According to DFT (r2SCAN), Os on Si's site in 4H-SiC (space group P63mc) (in its lowest form at each charge) (remark: not checked against measurements) has a V_rel (q = 0) of 6.2 Å³, a formation energy sensitivity to equibiaxial tensile strain in the (001) plane for the defect with charge 0, ∂E_form/∂ε of -156 meV/% and a slope of defect formation energy vs. axial tensile strain, uniaxial stress in the [100] direction, q = 0 of -62 meV/%.
At the hybrid DFT (HSE06) level, a F–H defect pair (F_{O}–Hᵢ) in low quartz (silica) (lowest-energy configuration for each charge state) (remark: the pair may not be bound; not checked against measurements) shows a trace of the relaxation volume tensor for q = +2, EF at the VBM of -10.3 Å³, a trace of the relaxation volume tensor for q = +2, EF at the CBM of 23.4 Å³, a rate of change of the formation energy with equibiaxial tensile strain in (001), charge +2, Fermi level at the top of the valence band of 35 meV/%, a lowest slope of formation energy vs. tensile strain among defect orientations, uniaxial stress along [100], charge +2, Fermi level at the valence band maximum of -3 meV/% and a max. dE_f/dε over orientations (uniaxial stress ∥ [100], tensile ε > 0, q = +2, EF = E_VBM) of 54 meV/%.
According to hybrid DFT (HSE06), an Al–F defect pair (Al_{Hf}–F_{O}) in monoclinic hafnium oxide (space group P2₁/c) (lowest-energy configuration for each charge state) (remark: not checked against measurements) has a V_rel (q = 0) of -2.9 Å³, a formation energy sensitivity to equibiaxial tensile strain in the (001) plane for the defect with charge 0, ∂E_form/∂ε of 127 meV/% and a slope of defect formation energy vs. axial tensile strain, uniaxial stress in the [100] direction, q = 0 of 19 meV/%.
At the DD-r2SCAN level, a Sn–N defect pair (Sn_{Si}–Nᵢ) in silicon (Si) (lowest-energy configuration for each charge state) shows a V_rel (q = 0) of 16.4 Å³, a minimum dE_f/dε over defect orientations for biaxial tensile strain in the (001) plane, charge state 0 of -217 meV/%, a max. slope of formation energy vs. (001) biaxial tensile strain across orientational variants of the defect, charge 0 of 50 meV/%, a dE_f/dε for uniaxial stress ∥ [110] (ε > 0 in tension, q = 0, min. over orientations) of -109 meV/% and a highest slope of formation energy vs. tensile strain among defect orientations, uniaxial stress along [110], charge 0 of 90 meV/%.
According to DD-r2SCAN, a Mg–H defect pair (Mg_{Ga}–Hᵢ) in gallium nitride (GaN) (lowest-energy configuration for each charge state) (remark: not checked against measurements) has a V_rel (q = 0) of 5.7 Å³, a formation energy sensitivity to equibiaxial tensile strain in the (001) plane for the defect with charge 0, ∂E_form/∂ε of -106 meV/%, a dE_f/dε for uniaxial stress ∥ [100] (ε > 0 in tension, q = 0, min. over orientations) of -65 meV/% and a highest slope of formation energy vs. tensile strain among defect orientations, uniaxial stress along [100], charge 0 of -21 meV/%.